Simulation summary

Crystal & Symmetry & Case & Theory & Remark & Result \\
\hline
PdGeSeS$_2$ & C2/m, #12 & vacant palladium site ($\mathrm{Va_{Pd}}$) & r2SCAN+rVV10 with HSE06 band edges & further charges may be stable & unpaired electrons (charge +1) 1; unpaired electrons (charge 0) 0.00; unpaired electrons (charge -1) 1; unpaired electrons (charge -2) 0.00 \\
HfSnO4 & Cmmm & Al on Sn's site & r2SCAN with HSE06 band edges & further charges may be stable & unpaired electrons (charge 0) 1; unpaired electrons (charge -1) 0.00 \\
SrCaF$_4$ & R$\bar{3}$m, #166 & yttrium-for-calcium substitution ($\mathrm{Y_{Ca}}$) & r2SCAN with HSE06 band edges & further charges may be stable & unpaired electrons (charge +1) 0.00; unpaired electrons (charge 0) 1 \\
minrecordite (CaZn(CO$_3$)$_2$) & - & lithium-for-calcium substitution ($\mathrm{Li_{Ca}}$) & r2SCAN with HSE06 band edges & further charges may be stable & unpaired electrons (charge 0) 1; unpaired electrons (charge -1) 0.00 \\
rock-salt CaO & - & magnesium-for-calcium substitution ($\mathrm{Mg_{Ca}}$) & r2SCAN with HSE06 band edges & - & unpaired electrons (charge +1) 1; unpaired electrons (charge 0) 0.00 \\
Ca$_3$InP$_3$ & Pnma, #62 & chromium-for-indium substitution ($\mathrm{Cr_{In}}$) & r2SCAN with HSE06 band edges & - & unpaired electrons (charge +1) 2; unpaired electrons (charge 0) 3; unpaired electrons (charge -1) 4; unpaired electrons (charge -2) 5 \\
Ba(N$_3$)$_2$ & P2$_1$/m, #11 & carbon-for-nitrogen substitution ($\mathrm{C_{N}}$), Wyck. 2e, frac. coords [0.35, 0.25, 0.89] & r2SCAN with HSE06 band edges & - & unpaired electrons (charge 0) 1; unpaired electrons (charge -1) 0.00 \\
zinc-blende ZnSe & F-43m & Ta on Zn's site & r2SCAN with HSE06 band edges & further charges may be stable & unpaired electrons (charge +3) 0.00; unpaired electrons (charge +2) 1; unpaired electrons (charge +1) 2 \\
olivine-type Mg$_2$GeS$_4$ & - & vacant sulfur site ($\mathrm{Va_{S}}$), Wyckoff position 8d at (0.17, 0.52, 0.25) & r2SCAN with HSE06 band edges & further charges may be stable & unpaired electrons (charge +2) 0.00; unpaired electrons (charge +1) 1; unpaired electrons (charge 0) 0.00 \\
KCu4AsS4 & P21 & S vacancy, site 2a at 0.34 0.44 0.95 & r2SCAN with HSE06 band edges & further charges may be stable & unpaired electrons (charge +1) 1; unpaired electrons (charge 0) 0.00 \\
burpalite (Na$_2$CaZrSi$_2$O$_7$F$_2$) & - & vacant silicon site ($\mathrm{Va_{Si}}$), Wyck. 4e, frac. coords [0.35, 0.62, 0.83] & r2SCAN with HSE06 band edges & further charges may be stable & unpaired electrons (charge +3) 1; unpaired electrons (charge +2) 0.00; unpaired electrons (charge +1) 1; unpaired electrons (charge 0) 0.00; unpaired electrons (charge -2) 0.00; unpaired electrons (charge -4) 0.00 \\
Y2Mo3O12 & Pba2 & interstitial Y & r2SCAN with HSE06 band edges & further charges may be stable & unpaired electrons (charge +3) 0.00; unpaired electrons (charge +2) 1 \\
CaF2 & Fm-3m & S on F's site & r2SCAN with HSE06 band edges & further charges may be stable & unpaired electrons (charge +3) 0.00; unpaired electrons (charge +2) 1; unpaired electrons (charge +1) 0.00; unpaired electrons (charge 0) 1; unpaired electrons (charge -1) 0.00 \\
WMoSe$_4$ & Cmm2, #35 & selenium on the molybdenum site ($\mathrm{Se_{Mo}}$) & r2SCAN+rVV10 with HSE06 band edges & further charges may be stable & unpaired electrons (charge 0) 0.00; unpaired electrons (charge -1) 1; unpaired electrons (charge -2) 0.00 \\
KAuSe & Cmcm, #63 & nitrogen-for-selenium substitution ($\mathrm{N_{Se}}$) & r2SCAN+rVV10 with HSE06 band edges & - & unpaired electrons (charge 0) 1; unpaired electrons (charge -1) 0.00 \\
antifluorite Mg$_2$Sn & - & scandium-for-magnesium substitution ($\mathrm{Sc_{Mg}}$) & r2SCAN with HSE06 band edges & - & unpaired electrons (charge +1) 0.00; unpaired electrons (charge 0) 1 \\
β-Li$_3$PO$_4$ & Pmn2$_1$, #31 & chlorine-for-oxygen substitution ($\mathrm{Cl_{O}}$), crystallographic site 4b, atomic coordinates (0.21, 0.69, 0.4) & r2SCAN with HSE06 band edges & - & unpaired electrons (charge +1) 0.00; unpaired electrons (charge 0) 1; unpaired electrons (charge -1) 0.00 \\
Ag$_2$BeGeS$_4$ & I$\bar{4}$, #82 & beryllium on the germanium site ($\mathrm{Be_{Ge}}$) & r2SCAN with HSE06 band edges & further charges may be stable & unpaired electrons (charge 0) 0.00; unpaired electrons (charge -1) 1; unpaired electrons (charge -2) 0.00 \\
YAG (Y$_3$Al$_5$O$_{12}$) & - & copper-for-yttrium substitution ($\mathrm{Cu_{Y}}$) & r2SCAN with HSE06 band edges & - & unpaired electrons (charge -1) 1; unpaired electrons (charge -2) 0.00 \\
CuBeGaSe3 & Cm & Be vacancy & r2SCAN with HSE06 band edges & further charges may be stable & unpaired electrons (charge -1) 1; unpaired electrons (charge -2) 0.00 \\
La$_2$GeI$_2$ & R$\bar{3}$m, #166 & boron-for-germanium substitution ($\mathrm{B_{Ge}}$) & r2SCAN+rVV10 with HSE06 band edges & - & unpaired electrons (charge 0) 1; unpaired electrons (charge -1) 0.00 \\
ScSiTe$_3$ & P$\bar{3}$1m, #162 & vacant silicon site ($\mathrm{Va_{Si}}$) & r2SCAN+rVV10 with HSE06 band edges & further charges may be stable & unpaired electrons (charge +2) 0.00; unpaired electrons (charge +1) 1; unpaired electrons (charge 0) 0.00; unpaired electrons (charge -2) 0.00 \\
Bi2Mg4O9 & P-3c1 & interstitial O & r2SCAN with HSE06 band edges & - & unpaired electrons (charge +2) 2; unpaired electrons (charge +1) 1; unpaired electrons (charge 0) 0.00 \\
BaGeO$_3$ & P2$_1$2$_1$2$_1$, #19 & aluminum-for-germanium substitution ($\mathrm{Al_{Ge}}$) & r2SCAN with HSE06 band edges & - & unpaired electrons (charge +1) 0.00; unpaired electrons (charge 0) 1; unpaired electrons (charge -1) 0.00 \\